DFT results

According to PBE0@PBE, an atomically thin sheet of InTe in No. 160 (layer number N = 1) has an electron affinity of 3.30 eV.
According to HSE06, the (100) surface of alpha-PbO2-type SnO2 in Pbcn (4.8 Å film) has an electron affinity of 6.38 eV. When SnO2 (P42/mnm) is measured, the electron affinity is 4.8 eV.